DFT results

With r2SCAN, we obtain for Be substituting for Mg in MgCd2HgS4 (I-42m) (1 in 4) a substitutional energy of 1.21 eV.